DFT results

At the DFT (PBE) level, Cl substituting for N in rock-salt TiN (Fm-3m) (1 in 16) shows a ΔE_sub of 3.86 eV.

At the DFT (PBEsol) level, Ir3Pt (P63/mmc) shows an enthalpy of formation of 0.17 eV/atom.